{"compound": "chalcopyrite copper thiogallate", "system": "(110) facet, 5.6 Å film", "method": "DFT-PBE", "remark": "doubtful: it includes the strain energy of another functional's geometry", "surface energy [J m⁻²]": 0.41}